Computed values

We ran r2SCAN on the molybdenum platinum nitride MoPt$_{7}$N$_{16}$ (#1) (closely spaced dopants) and found that its net magnetic moment of the simulation cell (spin only) is 2.019 μ_B. We ran PBEsol on a neutral Cl-on-In antisite in TlCu2InCl6 (R-3) (40-atom cell) (remark: doubtful: the moment doesn't fit the electron count, so bands are partly filled on this k-mesh) and found that its net magnetic moment of the simulation cell (spin only) is 0.999 μ_B and its maximum spin magnetic moment on a single atom is 0.196 μ_B. We ran LDA on a substitutional antimony impurity at the titanium site (SbTi) in cesium titanium fluoride Cs$_{2}$TiF$_{6}$ (#225) (1-in-4 replacement) and found that its net magnetic moment of the simulation cell (spin only) is 1 μ_B and its maximum spin magnetic moment on a single atom is 0.573 μ_B. We ran r2SCAN+D3(BJ) on Zn substituting for Ga (site 4 of 4) in Ga4SeS3 (P-6m2) (1 in 24) (remark: doubtful) and found that its net magnetic moment of the simulation cell (spin only) is 0.125 μ_B and its maximum spin magnetic moment on a single atom is 0.017 μ_B. We ran r2SCAN+rVV10 on a substitutional manganese impurity at the copper site (MnCu) in intermetallic CuAl$_{7}$ (#123) (1-in-8 replacement) (remark: doubtful) and found that its net magnetic moment of the simulation cell (spin only) is 3.158 μ_B. When a neutral Be vacancy (site 1 of 2) in Be2Cd2Zn3S7 (Cm) (42-atom cell) is calculated with r2SCAN (remark: doubtful: the moment doesn't fit the electron count, so bands are partly filled on this k-mesh), the net magnetic moment of the simulation cell (spin only) is 1.417 μ_B and the maximum spin magnetic moment on a single atom is 0.270 μ_B. When a neutral N interstitial in GaAl2N3 (P4/nmm) (48-atom cell) is calculated with PBEsol (remark: doubtful), the net magnetic moment of the simulation cell (spin only) is 0.250 μ_B and the maximum spin magnetic moment on a single atom is 0.069 μ_B. We ran PBEsol on a substitutional cobalt impurity at the silicon site (CoSi) in chalcopyrite ZnSiAs$_{2}$ (#122) (1-in-10 replacement) and found that its net magnetic moment of the simulation cell (spin only) is 1 μ_B and its maximum spin magnetic moment on a single atom is 0.749 μ_B. When the neutral phosphorus self-interstitial ($\mathrm{P_{i}}$) in Al$_{6}$BP$_{7}$ (#160) (42-atom simulation cell) is calculated with r2SCAN (remark: doubtful), the net magnetic moment of the simulation cell (spin only) is 0.125 μ_B and the maximum spin magnetic moment on a single atom is 0.038 μ_B. When Sb substituting for Ge (site 2 of 2) in Sn2GeSi5 (P3m1) (1 in 6) is calculated with LDA (remark: doubtful), the net magnetic moment of the simulation cell (spin only) is 0.000 μ_B and the maximum spin magnetic moment on a single atom is 0.000 μ_B. We ran r2SCAN on a substitutional copper impurity at the zinc site (CuZn) in lithium niobate-type ZnGeO$_{3}$ (1-in-8 replacement) and found that its net magnetic moment of the simulation cell (spin only) is 1 μ_B and its maximum spin magnetic moment on a single atom is 0.680 μ_B. When a substitutional selenium impurity at the astatine site (SeAt) in CaHOAt (#12) (1-in-8 replacement) is calculated with PBEsol (remark: doubtful), the net magnetic moment of the simulation cell (spin only) is 0.266 μ_B and the maximum spin magnetic moment on a single atom is 0.077 μ_B. When a substitutional lead impurity at the gallium site (PbGa) (site 1 of 2) in indium gallium aluminum phosphide InGaAlP$_{3}$ (#6) (1-in-4 replacement) is calculated with r2SCAN (remark: doubtful), the net magnetic moment of the simulation cell (spin only) is 0.259 μ_B and the maximum spin magnetic moment on a single atom is 0.037 μ_B. When a neutral Cl vacancy in LuSb2O4Cl (P4/mmm) (32-atom cell) is calculated with r2SCAN (remark: doubtful), the net magnetic moment of the simulation cell (spin only) is 0.060 μ_B and the maximum spin magnetic moment on a single atom is 0.001 μ_B. When a substitutional indium impurity at the titanium site (InTi) in LiNbO3-type TiMgO$_{3}$ (#161) (1-in-8 replacement) is calculated with PBEsol, the net magnetic moment of the simulation cell (spin only) is 0.999 μ_B and the maximum spin magnetic moment on a single atom is 0.111 μ_B. We ran r2SCAN on Ir substituting for W in WO3 (Pm-3m) (1 in 8) (remark: doubtful: the moment doesn't fit the electron count, so bands are partly filled on this k-mesh) and found that its net magnetic moment of the simulation cell (spin only) is 2.333 μ_B and its maximum spin magnetic moment on a single atom is 0.875 μ_B. When a substitutional cobalt impurity at the copper site (CoCu) in ordered CuAlS$_{0.5}$Se$_{1.5}$ (#5) (25% Co doping) is calculated with PBEsol, the net magnetic moment of the simulation cell (spin only) is 2 μ_B and the maximum spin magnetic moment on a single atom is 1.626 μ_B. We ran r2SCAN on a neutral sulfur monovacancy ($\mathrm{v_{S}}$) in VBaS$_{2}$O$_{8}$ (#148) (36-atom simulation cell) and found that its net magnetic moment of the simulation cell (spin only) is 3 μ_B and its maximum spin magnetic moment on a single atom is 0.802 μ_B. When a substitutional arsenic impurity at the selenium site (AsSe) (site 1 of 2) in strontium calcium selenide SrCa$_{5}$Se$_{6}$ (#12) (1-in-18 replacement) is calculated with r2SCAN, the net magnetic moment of the simulation cell (spin only) is 1 μ_B. We ran LDA on a substitutional germanium impurity at the oxygen site (GeO) (site 3 of 3) in barium niobium oxide BaNb$_{2}$O$_{6}$ (#55) (8.33% Ge doping) and found that its net magnetic moment of the simulation cell (spin only) is 0.000 μ_B and its maximum spin magnetic moment on a single atom is 0.000 μ_B. We ran r2SCAN on a substitutional carbon impurity at the nitrogen site (CN) (site 3 of 8) in ordered In$_{0.5}$Al$_{0.5}$N (#6) (1-in-16 replacement) and found that its net magnetic moment of the simulation cell (spin only) is 0.998 μ_B and its maximum spin magnetic moment on a single atom is 0.299 μ_B. When a substitutional cadmium impurity at the scandium site (CdSc) (site 1 of 2) in magnesium scandium tin nitride MgSc$_{2}$SnN$_{4}$ (#25) (1-in-8 replacement) is calculated with r2SCAN (remark: doubtful: the moment doesn't fit the electron count, so bands are partly filled on this k-mesh), the net magnetic moment of the simulation cell (spin only) is 0.701 μ_B and the maximum spin magnetic moment on a single atom is 0.162 μ_B. We ran r2SCAN on a substitutional silver impurity at the magnesium site (AgMg) in barium magnesium bismuth fluoride BaMgBiF (#129) (1-in-8 replacement) (remark: doubtful) and found that its net magnetic moment of the simulation cell (spin only) is 1 μ_B. When neutral antisite yttrium on the barium sublattice (YBa) (site 1 of 2) in barium yttrium molybdenum oxide Ba$_{3}$Y$_{2}$MoO$_{9}$ (#164) (30-atom simulation cell) is calculated with LDA (remark: doubtful), the net magnetic moment of the simulation cell (spin only) is 0.391 μ_B and the maximum spin magnetic moment on a single atom is 0.134 μ_B.